DD-r2SCAN gives Pt_Ti in rutile TiO2 (spin magnetic moments of 2 and 1 μB in charge states +2 and +1, respectively) (remark: the spin is unsure; depends on the cell's size; the host also self-traps holes; such values missed their lab check) a vertical photoionization energy for hole emission from charge state +2 of 1.50 eV. HISS predicts that Al_Si–Te_Si in c-Si (spin magnetic moments of 0 and 1 μB in charge states +1 and 0, respectively) (remark: depends on the cell's size; such values missed their lab check) has a vertical absorption energy for exciting an electron from the defect at charge 0 to the conduction band of 0.10 eV, a vertical emission energy for radiative hole capture at charge state 0 of 1.32 eV and a vertical photoionization energy for hole emission from charge state +1 of 1.38 eV. DD-r2SCAN predicts that Sb_Hf in hafnon (HfSiO4) (spin magnetic moments of 0 and 1 μB in charge states -3 and -4, respectively) (remark: one charge is never the lowest (negative U); such values missed their lab check) has a vertical absorption energy for exciting an electron from the defect at charge -4 to the conduction band of 2.75 eV and a vertical emission energy for radiative hole capture at charge state -4 of 5.83 eV. HISS gives Ga_Hf–V_O in HfZrO4 (Pc) (at an O site coordinated by 2 Hf and 1 Zr (mean distance 2.11 Å), magnetic moment 1 μB in charge state -2 and 0 μB in charge state -3) (remark: it has rearranged away from the named sites; such values missed their lab check) a vertical absorption energy for exciting an electron from the defect at charge -3 to the conduction band of 1.50 eV. HSE06 gives a Tc atom occupying a Zn lattice site in wurtzite ZnO (net spin 3 μB at charge +2 and 4 μB at charge +1, in a metastable form at charge +2) (remark: such energies were too low in their lab check) a vertical absorption energy for exciting an electron from the defect at charge +1 to the conduction band of 1.78 eV and a vertical emission energy for radiative hole capture at charge state +1 of 0.76 eV. HSE06 predicts that Ni_i in monoclinic HfO2 (P21/c) (spin magnetic moments of 1 and 0 μB in charge states +1 and 0, respectively) (remark: a lower electronic state was found; such energies were too low in their lab check) has a vertical absorption energy for exciting an electron from the defect at charge 0 to the conduction band of 2.88 eV. r²SCAN gives Ti_Y in cubic Y2O3 (6-coordinate Y site, mean Y–O bond length 2.28 Å, spin-only moments 1 μB (charge 0) and 2 μB (charge -1)) (remark: such energies were too low in their lab check) a vertical absorption energy for exciting an electron from the defect at charge -1 to the conduction band of 1.21 eV. HISS predicts that Mn_Ga–V_N in wurtzite GaN (P63mc) (spin magnetic moments of 5 and 4 μB in charge states 0 and -1, respectively) (remark: such values missed their lab check) has a vertical absorption energy for exciting an electron from the defect at charge -1 to the conduction band of 1.23 eV and a vertical emission energy for radiative hole capture at charge state -1 of 2.82 eV.